DFT results

Task: estimate the rev-vdW-DF2 with spin-orbit coupling result for 6-layer WS2 with AbA BcB CaC AbA BcB CaC stacking (stacking notation starts at the bottom, capitals mark anions) (remark: not checked against measurements).
Answer: mean electrostatic potential at layer 2's atoms minus layer 1's (from the bottom) -51.7 mV, mean electrostatic potential at layer 3's atoms minus layer 2's (from the bottom) -60.6 mV, mean electrostatic potential at layer 4's atoms minus layer 3's (from the bottom) -60.7 mV, mean electrostatic potential at layer 5's atoms minus layer 4's (from the bottom) -60.7 mV and mean electrostatic potential at layer 6's atoms minus layer 5's (from the bottom) -68.4 mV

Task: estimate the r²SCAN+rVV10 result for the reaction O-H* + SiH3(NiPr2) → O-SiH2(NiPr2)* + H2 (SiH3(NiPr2) = (diisopropylamino)silane) on amorphous SiO2 with a methylated surface, used as a model of SiOCH, having 2.8 Si-CH3 and 1.4 OH per square nanometer (cell footprint 1.45 nm²) (remark: one patch of a glass that a learned potential made; the slab may have a lower form).
Answer: length of the new Si-O bond in the product 1.65 Å

Task: estimate the CCSD(T)//ωB97X-D3(BJ) result for the gas-phase dissociation Mo(C4H6)(CO) → Mo(CO) + 1,3-C4H6 (ligand: butadiene) (remark: not checked against measurements; some of this molecule's thresholds have a large triples correction).
Answer: bond dissociation energy at 0 K 3.04 eV

Task: estimate the r²SCAN+rVV10 result for rutile TiO2 with 1 Ti replaced by Sc and 1 by Sb in a supercell of 8 formula units (most stable configuration found, cell and ions fully relaxed, C2/m symmetry) (remark: not checked against measurements).
Answer: largest displacement of O from its ideal site 0.12 Å

Q: What does harmonic transition-state theory on optB88-vdW//rev-vdW-DF2 give for the reaction Mo(N(CH3)2)2* + H* → Mo(N(CH3)2)* + HN(CH3)2* on Mo(110) (remark: the same calculation in rev-vdW-DF2 missed its lab check on barriers; the saddle is only one stage's, and another may be higher; DFT didn't follow the whole path)?
A: The log10 of the forward rate constant in s⁻¹ (200 °C, per site at unit coverages) is -6.2, the log10 of the forward rate constant in s⁻¹ (300 °C, per site at unit coverages) is -2.8, the log10 of the forward rate constant in s⁻¹ (400 °C, per site at unit coverages) is -0.4 and the log10 of the backward rate constant in s⁻¹ (300 °C, per site at unit coverages) is 9.2.

Task: estimate the r²SCAN+rVV10//rev-vdW-DF2 result for the surface step CH3N(CH3)CHO* + O* → CH3N(CH3)CO* + OH* on the (111) face of copper (remark: the same calculation in rev-vdW-DF2 missed its lab check).
Answer: activation barrier from the separately adsorbed reactants 0.77 eV

Task: estimate the harmonic transition-state theory on RPBE//rev-vdW-DF2 result for the reaction CHOH* → CH* + OH* on Al-terminated γ-TiAl(110).
Answer: log10 of the forward rate constant in s⁻¹ (200 °C) 12.8, log10 of the forward rate constant in s⁻¹ (300 °C) 12.8, log10 of the forward rate constant in s⁻¹ (400 °C) 12.9 and log10 of the backward rate constant in s⁻¹ (300 °C, per site at unit coverages) -5.8

Task: estimate the PBE0-D3(BJ) result for gaseous Ni(CO)3(SMe2).
Answer: Ni-C distance (centre to ligand) 1.782 Å, Ni-S distance (centre to ligand) 2.280 Å, intrinsic atomic orbital charge on the central Ni 0.58 e and Bader charge on the central Ni 0.44 e

Q: What does rev-vdW-DF2 give for the reaction Ti(N(CH3)2)3(Cp)* + H* → Ti(N(CH3)2)3* + CpH* on Al-terminated Al3Ti(110) (remark: this method puts whole depositions too far uphill)?
A: The reaction energy (each species adsorbed separately) is -0.77 eV.

Q: What does r²SCAN+rVV10//rev-vdW-DF2 give for the reaction cyclo[CH(SiH3)CHCHCHCH]* → (Cp)* + SiH3* on Sc/Si-terminated ScSi(010) (axes c < a < b) (remark: the same calculation in rev-vdW-DF2 missed its lab check)?
A: The energy of the transition state relative to the gas-phase reactant is -1.86 eV.

Task: estimate the DFT-HSE06 result for polar orthorhombic (Pca21) Hf0.5Zr0.5O2 with Fe on 6.25% of the cation sites and compensating vacancies on 1.56% of the O sites (fully relaxed, single Hf15Zr15Fe2O63 SQS) (remark: not checked against measurements).
Answer: calculated band gap (counting any defect levels) 3.74 eV

Q: What does PBEsol ΔSCF on r²SCAN+rVV10 geometries give for a surface Si atom (bonded to 3 Co and 2 Si, and to N of the adsorbate; level with the adsorbate-free surface's top heavy atom; one of 2 alike) beside reacted Sn(NMe2)4 (split into C6H18N3Sn (on Co and Si) and C2H6N (on Si)) on bare CoSi2(111), ending in a Si-Co-Si trilayer (coverage 0.91 per nm²) (remark: its lab check passed, but had no case like this; other products may be lower)?
A: The core-level Si 2p3/2 binding energy (from the Fermi level, calibrated to one measured line) is 99.59 eV and the core-level Si 2p3/2 binding-energy shift (relative to the substrate's own line) is 0.02 eV.

Task: estimate the r²SCAN+rVV10 result for tricarbonyl(2,3-dimethylbutadiene)ruthenium adsorbed on a full inhibitor layer of ethanol (bound by EtOH → C2H5O* + ½ H2; 5.7 per nm²), less one molecule per cell, on Ru(0001) (clean surface) (cell footprint 1.57 nm²) (remark: it binds more strongly between the inhibitors).
Answer: shortest distance from the molecule's O to an inhibitor's H 2.66 Å, height of the precursor's Ru above the undisturbed layer's top heavy atom 2.9 Å and net Bader charge of the adsorbed molecule -0.01 e

Q: What does r²SCAN with HSE06 band edges give for lead replacing silicon (Pb(Si)) in α-silicon nitride (6c Wyckoff site, 4 N neighbors, mean distance 1.74 Å)?
A: The zero phonon line (electron capture at charge -1) is 3.32 eV, the relaxation energy (electron capture at charge -1) is 0.98 eV, the mean phonon energy (electron capture at charge -1) is 89 meV, the lower bound on the Huang Rhys factor (electron capture at charge -1) is 11.1, the classical barrier to nonradiative capture (electron capture at charge -1) is 1.39 eV and the emission width at 300 K (electron capture at charge -1) is 0.72 eV.

Task: estimate the r²SCAN + T-matrix and Boltzmann transport result for zirconium replacing carbon (Zr(C)) in 4H-silicon carbide [No. 186] (4H polytype, C k site, charge state +2, Zr relaxed off-site, free-carrier scattering neglected, directionally averaged) (remark: this method missed its lab check on dopants that give free carriers; the defect's scattering is probably a little low).
Answer: threshold defect concentration (lowering the lattice thermal conductivity at 300 K by 10%) 1.5e+18 cm⁻³ and threshold defect concentration (lowering the lattice thermal conductivity at 300 K by 50%) 2.1e+19 cm⁻³

Task: estimate the LAK on r²SCAN geometries result for an O atom (of a hydroxyl; neighbours Zn at 2.09 Å (which has 5 O), In at 2.18 Å (6 O), In at 2.34 Å (6 O); H at 0.994 Å; 0.99 Å from the defect) at interstitial H (charge +1; as a hydroxyl; nearest metals Zn at 2.3 Å, In at 2.6 Å, In at 2.6 Å, Zn at 2.6 Å and In at 3.0 Å) in amorphous In-Ga-Zn-O (In:Ga:Zn = 4:2:3) (remark: such values missed their lab check; a learned potential made the glass; the structure isn't a minimum in HSE06; includes a lasting rearrangement of the glass).
Answer: quadrupole coupling C_Q of ¹⁷O -4.98 MHz and field-gradient asymmetry η 0.22

Q: What does ωB97M-V//ωB97X-D3(BJ) give for the gas-phase ion-pair formation e⁻ + La(vinyl)Cl2 → LaCl2⁺ + C2H3⁻ + e⁻ (remark: not checked against measurements)?
A: The thermochemical threshold energy at 0 K is 8.70 eV.

Task: estimate the r²SCAN with HSE06 band edges result for interstitial oxygen (O(i)) in gallium phosphide (remark: a charge may not be stable; a lower state may be missing).
Answer: transition level above valence band (0/-2) 2.01 eV and transition level below conduction band (0/-2) 0.25 eV

Task: estimate the ωB97M-V/SMD//B3LYP-D4 with 12 explicit outer waters result for the aqueous half-reaction [Ir(OH)2(H2O)4]²⁺ + H⁺ + e⁻ ⇌ [Ir(OH)(H2O)5]²⁺ (remark: the method's mean absolute error on like measurements is 0.19 V).
Answer: standard reduction potential vs SHE 1.29 V

Q: What does PBEsol ΔSCF on r²SCAN+rVV10 geometries give for a Si atom (in C4H12NSi; bonded to 2 H and N, and to O of the surface) of the adsorbed product of the step O-H* + SiH2(NHtBu)2 → O-SiH2(NHtBu)* + tBuNH2 on hydroxyl-covered (0001) face of alpha-Al2O3 bearing 15.3 bridged OH groups per square nanometre (adsorbed at an areal density of 0.73/nm²) (remark: not checked against measurements; the product may have lower forms)?
A: The core-level Si 2p3/2 binding-energy shift (relative to Si bonded to 2 H and 2 N in gaseous SiH2(NHtBu)2) is -0.74 eV.

Task: estimate the r²SCAN+rVV10 on r²SCAN geometries result for an interstitial Sb impurity in hydrogenated silicon carbonitride dielectric (amorphous SiCN:H, [H] = 39 at.%) (mean of per-cell minimum-energy sites) (remark: not checked against measurements; the glass is a bond-switching model).
Answer: transition level above valence band (+1/0) 1.03 eV and transition level above valence band (0/-1) 2.13 eV

Task: estimate the rev-vdW-DF2//r²SCAN+rVV10 result for H2O2 on a hydroxylated hexagonal La2O3(0001) slab with 10.0 surface OH per nm² (associative (non-dissociative) adsorption at 0.83 nm⁻²) (remark: not checked against measurements; one of several forms of this termination; the surface is metastable, as it has a lower form).
Answer: adsorption energy (negative if bound) -1.14 eV

Task: estimate the r²SCAN-D4//ωB97X-D3(BJ) result for Co(CO)(NO)(g) dissociating to Co(NO)(g) and CO(g) (remark: not checked against measurements; a ground state's spin is unsure; lacks the spin-orbit correction).
Answer: bond dissociation energy at 0 K 2.41 eV

Q: What does HSE06 ΔSCF on r²SCAN geometries give for an O atom (neighbours Ga at 1.84 Å (which has 4 O), Zn at 1.91 Å (4 O), Zn at 2.01 Å (3 O); 3.02 Å from the defect) at interstitial H (charge -1; as H on metal; nearest metals Zn at 1.7 Å, Zn at 1.8 Å, Ga at 3.3 Å, In at 3.5 Å and In at 3.6 Å) in amorphous InGaZnO4 with a low mass density of 5.24 g cm⁻³ (remark: not checked against measurements; a learned potential made the glass; usually not the lowest form at this charge; includes a lasting rearrangement of the glass; without the cell's charged background, about 0.2 eV higher per unit of positive charge)?
A: The core-level O 1s binding-energy shift (relative to its element's mean in the defect-free film) is 0.21 eV.